[LAK on r2SCAN geometries] rutile GeO2 (P42/mnm) with Ti on 6.25% of the Ge sites (2.2×10²¹ cm⁻³), periodic array of neutral dopants, at the undoped r2SCAN lattice, no spin-orbit coupling (remark: not checked against measurements): first moment of the second-lowest Ti d-derived conduction-band level, measured from the VBM = 5.93 eV, second-lowest Ti d resonant band minimum in the conduction band relative to the VBM = 5.36 eV, E_top of the second-lowest Ti d conduction-band level − E_VBM = 7.10 eV, fractional occupation of the second-lowest Ti d level in the CB = 0.0 %, Ti projection of the second-lowest Ti d-like band in the CB = 43 %
[TASK on r2SCAN geometries] Zn2SnO4 (P4122) with Ti on 25% of the Sn sites (3.1×10²¹ cm⁻³), periodic array of neutral dopants, at the undoped r2SCAN lattice, no spin-orbit coupling (remark: not checked against measurements): first moment of the second-lowest Ti d-derived conduction-band level, measured from the VBM = 6.10 eV, second-lowest Ti d resonant band minimum in the conduction band relative to the VBM = 5.42 eV, E_top of the second-lowest Ti d conduction-band level − E_VBM = 6.64 eV, fractional occupation of the second-lowest Ti d level in the CB = 0.0 %, Ti projection of the second-lowest Ti d-like band in the CB = 55 %